rhombohedral Pt2AuSn4 [No. 166] was studied in r2SCAN, where its minimum Pt–Sn interatomic distance equals 2.70 Å and its minimum Pt–Au interatomic distance equals 2.77 Å.
TlYMgCl6 [P-31c] was studied in r2SCAN+rVV10, where its minimum Mg–Cl interatomic distance equals 2.51 Å, its minimum Y–Cl interatomic distance equals 2.64 Å and its minimum Tl–Cl interatomic distance equals 3.16 Å.
Within r2SCAN+rVV10, monoclinic Ba6SbS2Br3 [No. 12] is found to have a minimum Ba–S interatomic distance of 3.16 Å, a minimum Ba–Br interatomic distance of 3.31 Å and a minimum Ba–Sb interatomic distance of 3.31 Å.
Within r2SCAN, tetragonal ordered BaZn2Sn0.5Si1.5 [No. 115] is found to have a minimum Zn–Si interatomic distance of 2.50 Å, a minimum Zn–Sn interatomic distance of 2.72 Å and a minimum Ba–Zn interatomic distance of 3.40 Å.
Within r2SCAN, tetragonal ScRh2Ge [No. 139] is found to have a minimum Rh–Ge interatomic distance of 2.70 Å and a minimum Sc–Rh interatomic distance of 2.70 Å.
Within r2SCAN+U, Sr2ZrVO6 [P-1] is found to have a minimum V–O interatomic distance of 1.85 Å, a minimum Zr–O interatomic distance of 2.03 Å and a minimum Sr–O interatomic distance of 2.58 Å.
monoclinic Pd4Au3Zn2 [No. 12] was studied in r2SCAN, where its minimum Pd–Zn interatomic distance equals 2.70 Å and its minimum Pd–Au interatomic distance equals 2.76 Å.
hexagonal YScZn2Sn2 [No. 194] was studied in r2SCAN, where its dNN(Zn–Zn) equals 2.61 Å, its minimum Zn–Sn interatomic distance equals 2.65 Å, its minimum Sc–Zn interatomic distance equals 2.85 Å and its minimum Y–Sn interatomic distance equals 3.14 Å.